First-principles data

Within rev-vdW-DF2, the reaction Al(N(CH3)2)(Cp)* → Al(N(CH3)2)* + (Cp)* on Al-terminated θ-CuAl2(001) (remark: this method puts whole depositions too far uphill) is found to have an energy change of the surface reaction, each species adsorbed on its own of 0.19 eV.
The Y_B defect in zinc-blende BP (neutral charge state, relaxed off-site Y configuration) was studied in r2SCAN + T-matrix (remark: not checked against measurements), where its frequency of resonant phonon scattering equals 2.6 THz.
Pca2₁ HfO₂ with 3.12% Sr on cation sites, compensated by vacancies on 1.56% of O sites (uniform cation-plane-crossing switching path through Pbcm (oxygen crosses), (111) film, ε_biax = +2%, one quasirandom Hf₃₁SrO₆₃ cell) was studied in DFT (PBEsol) (remark: not checked against measurements), where its polarisation switching barrier equals 165.5 meV per formula unit, its energy offset of the reversed-polarization state from the starting state, without dopant migration equals -0.9 meV per formula unit and its spontaneous polarization Ps (half the switched charge along c) equals 69.4 μC/cm2.
An O atom (bonded to 3 In and 1 Zn; 2.50 Å from the defect) at an O vacancy holding two H (charge 0; as two H on metals; the missing O was bonded to 1 In and 3 Zn; nearest metals Zn at 1.9 Å, Zn at 1.9 Å, In at 2.1 Å, Zn at 2.2 Å and In at 3.6 Å) in amorphous In-Ga-Zn-O (In:Ga:Zn = 5:1:6) was studied in LAK on r2SCAN geometries (remark: such values missed their lab check; a learned potential made the glass), where its ¹⁷O C_Q equals -2.49 MHz.
the gas-phase reaction Lu(OiPr)3 → Lu(OH)(OiPr)2 + propene was studied in r2SCAN-D4//PBE0-D3(BJ) (remark: not checked against measurements), where its single-step barrier height in enthalpy at 298 K equals 258.0 kJ mol⁻¹.
An In atom (bonded to 5 O; 3.43 Å from the defect) at interstitial H (charge +1; as a hydroxyl; nearest metals In at 2.7 Å, Zn at 2.8 Å, In at 2.8 Å, In at 3.1 Å and In at 3.1 Å) in amorphous InGaZnO₄ quenched at 270 K/ps was studied in HSE06 on r2SCAN geometries (remark: such values missed their lab check, which had only other elements; a learned potential made the glass; includes a lasting rearrangement of the glass), where its ¹¹⁵In C_Q equals 334 MHz.
The Re_Si defect in MoSi₂ (space group I4/mmm) was studied in RPBE, where its μ_Re of the defect atom (local, > 0 if aligned with the cell moment) equals 0.78 μB.
Within rev-vdW-DF2, Ti(C₆H₆)₂(ads) on TiN(100) with N/Ti termination is found to have a ΔE_ZPE,ads of 0 eV, a net charge of the adsorbed species by Bader analysis of -0.25 e, a work-function difference between the surface with and without the adsorbate, one adsorbate per 1.34 nm² of -0.23 eV and a highest-frequency harmonic mode of the adsorbate of 3115 cm⁻¹.
layered hexagonal (held flat) GaN with Zn on 8.33% of the cation sites and Zr on 8.33% of the cation sites (stress-free, one quasi-random Ga40Zn4Zr4N48 cell) was studied in r2SCAN+rVV10 (remark: not checked against measurements), where its energy above the wurtzite phase equals 361.6 meV per formula unit.
Within r2SCAN + 3- and 4-phonon and isotope scattering, monoclinic ZrO₂ (remark: not checked against measurements; the host's anharmonic force constants fit less well than usual) is found to have a mean inverse phonon lifetime at 1.5 THz and 300 K of 54 ns⁻¹, a mean inverse phonon lifetime at 2 THz and 300 K of 85 ns⁻¹, a mean inverse phonon lifetime at 3 THz and 300 K of 170 ns⁻¹, a mean inverse phonon lifetime at 4 THz and 300 K of 270 ns⁻¹, a mean inverse phonon lifetime at 6 THz and 300 K of 480 ns⁻¹ and a mean inverse phonon lifetime at 8 THz and 300 K of 680 ns⁻¹.
Within DFT (PBEsol), wurtzite AlN with As on 4.17% of the anion sites (stress-free, Al48N46As2 cell, single domain) (remark: not checked against measurements) is found to have a stiffness coefficient C11 of 354 GPa, a stiffness coefficient C12 of 132 GPa, a stiffness coefficient C13 of 99 GPa, a stiffness coefficient C33 of 348 GPa and a stiffness coefficient C44 of 103 GPa.
an isolated neutral Ar–V atom pair (most stable electronic state found, E = 0 for the dissociated atoms) was studied in scalar-relativistic PBE0 (remark: not checked against measurements), where its interaction energy at a separation of 0.2 Å equals 7984.2 eV, its interaction energy at a separation of 0.25 Å equals 5094.2 eV, its interaction energy at a separation of 0.3 Å equals 3347.2 eV, its interaction energy at a separation of 0.35 Å equals 2289.1 eV, its interaction energy at a separation of 0.4 Å equals 1615.1 eV and its interaction energy at a separation of 0.45 Å equals 1168.6 eV.